First-principles data

r²SCAN predicts that CsRb3Sc4S8 in R3m has a mean atomic volume of 24.9 Å^3/atom.

HSE predicts that Cs₃VO₂S₂(100) in #44 (6.5 Å film) has a computed smallest direct gap of 3.641 eV.

GGA-PBEsol predicts that Sc₃Au₂Cu in #123 has a density of states within about 0.2 eV of the Fermi energy of 0.746 states/eV per atom.

PET-MAD-S 1.6 (machine-learned potential) gives Mg₃PdGa in #59 a ΔEf of -0.40 eV atom⁻¹.